Simulation summary

Q: What does PBEsol give for V_Br[0] (site 2 of 2) in Cs2AsBr5 in I4mm (calculated in a cell of 32 atoms)?
A: The total spin moment per cell is 1 Bohr magnetons and the maximum local spin moment is 0.500 Bohr magnetons.

Task: estimate the PBEsol result for a neutral Si vacancy in SrAuSi in P3m1 (54-atom cell, from the pure elements).
Answer: formation enthalpy 1.3 eV

Q: What does PBEsol+DMFT give for L12 Mn3Ge in Pm-3m?
A: The long-time d-shell moment in the paramagnet (maximum over sites) is 2.834 Bohr magnetons and the largest instantaneous d-electron local moment is 3.198 Bohr magnetons.

Task: estimate the DSH result for S_Te[0] (site 1 of 5) in Zn6STe5 in Pm (calculated in a cell of 24 atoms).
Answer: calculated widest band gap in the vicinity of the Fermi level 1.980 eV and calculated ε(lowest unoccupied) − ε(highest occupied) 1.980 eV

Q: What does r2SCAN give for the TaNb5W2 (100) surface in I4/mmm (11.4 Å slab)?
A: The surface formation energy is 2.5 J m-2.

Task: estimate the HSE06 result for SrScAgTe3 in Cmcm.
Answer: absorption edge at α = 10 μm⁻¹ 2.206 eV, R at 589 nm 32.52 %, refractive index at a wavelength of 589 nm 3.617, imaginary part of the refractive index at 589 nm 0.354, refractive index at a wavelength of 193 nm 1.850 and imaginary part of the refractive index at 193 nm 1.927

Q: What does SevenNet-0 (machine-learned potential) give for the L1₂-ordered Pd3Ag (111) surface (9.0 Å slab)?
A: The surface formation energy is 1.2 J m-2.

Q: What does BEEF-vdW give for Zr_Y in Y2ScAlN4 in C2/m (1-in-8 replacement) (remark: doubtful: it includes the strain energy of another functional's geometry)?
A: The energy of substitution is -0.4 eV.

Task: estimate the PBEsol result for Ca_Mg in MgYSn2 in P4/mmm (1-in-8 replacement).
Answer: energy of substitution -0.3 eV

Q: What does HSE06+D3(BJ) give for Ga_Se[0] (site 6 of 6) in In7GaTe2Se6 in P3m1 (calculated in a cell of 48 atoms) (remark: doubtful: a hybrid seldom loses a moment, so this one has probably kept a false state from its start)?
A: The calculated widest band gap in the vicinity of the Fermi level is 0.857 eV, the calculated ε(lowest unoccupied) − ε(highest occupied) is 0.000 eV, the total spin moment per cell is 0.000 Bohr magnetons and the maximum local spin moment is 0.000 Bohr magnetons.

Q: What does mBEEF give for the SrLaAgSe3 (001) surface in P21/m (9.7 Å slab) (remark: doubtful: it includes the strain energy of another functional's geometry)?
A: The surface formation energy is 0.3 J m-2.

Task: estimate the r2SCAN result for Ti_Al[0] (site 2 of 3) in Ti6CuAl5 in Cmmm (relative to the pure elements, supercell of 36 atoms).
Answer: formation enthalpy 1.3 eV